wurtzite AlAs was studied in DFT-PBE, where its static dielectric constant equals 12. In experiments on AlAs (zincblende, F-43m), the static permittivity is 10.1 (298 K). Within DFT-PBE, α-Al2S3 (space group P6_1, #169) (under biaxial strain of +2% in the (0001) plane) is found to have a static dielectric constant of 8.